Simulation summary

HSE06 hybrid DFT predicts that Ag-site Zn in monoclinic Ag2CdSnS3Se (Cm) (1-in-8 replacement) (remark: doubtful) has a calculated maximum gap around the Fermi energy of 0.948 eV.
DFT (PBEsol) gives Al-site In in orthorhombic Ca2GaAl (Cmcm) (1-in-8 replacement) a DOS near EF (about ±0.4 eV) of 0.629 states/eV per atom.